Simulation summary

| formula | symmetry | system | functional | remark | result |
|---|---|---|---|---|---|
| tetragonal Ta$_5$VPd$_2$ | #115 | - | r2SCAN | - | average DOS within approximately ±0.4 eV of the Fermi level 0.860 states/eV per atom; spin polarization near the Fermi level 13.40 %; maximum spin magnetic moment on a single atom 1.239 μ_B |
| AlYAg2 | Fm-3m | - | HSE06 | - | average DOS within approximately ±0.4 eV of the Fermi level 0.306 states/eV per atom |
| TiCo3 | I4/mmm | - | r2SCAN | doubtful | average DOS within approximately ±0.4 eV of the Fermi level 0.765 states/eV per atom; spin polarization near the Fermi level -68.01 %; maximum spin magnetic moment on a single atom 1.522 μ_B |
| tetragonal CaYPd$_4$Si$_2$P$_2$ | #99 | 1/1 superlattice | MN15-L | doubtful: the k-mesh, or the interpolation on it, may be too coarse | average DOS within approximately ±0.4 eV of the Fermi level 0.377 states/eV per atom |
| cubic Mo$_3$Cd | #223 | - | OFR2 | doubtful: the average over energy may be far from the value at the Fermi level itself, and can even change the other way | average DOS within approximately ±0.4 eV of the Fermi level 0.657 states/eV per atom |
| Cu2GeSTe2 | Imm2 | - | PBEsol | - | average DOS within approximately ±0.4 eV of the Fermi level 0.311 states/eV per atom |
| bcc Cr | - | - | LDA | - | average DOS within approximately ±0.4 eV of the Fermi level 0.774 states/eV per atom |
| HfZr3Ti3In | P-6m2 | 1 + 1 superlattice | r2SCAN | - | average DOS within approximately ±0.4 eV of the Fermi level 1.018 states/eV per atom |
| AlB2-type MgB$_2$ | - | - | PBEsol+SOC | - | average DOS within approximately ±0.4 eV of the Fermi level 0.229 states/eV per atom |
| monoclinic MnGaB | #12 | - | r2SCAN+rVV10 | - | average DOS within approximately ±0.4 eV of the Fermi level 0.318 states/eV per atom |
| tetragonal CrWNi$_6$ | #123 | 1/1 superlattice | PBEsol | - | average DOS within approximately ±0.4 eV of the Fermi level 1.500 states/eV per atom |
| orthorhombic NbPd$_3$ | #59 | - | MS2 | - | average DOS within approximately ±0.4 eV of the Fermi level 0.577 states/eV per atom |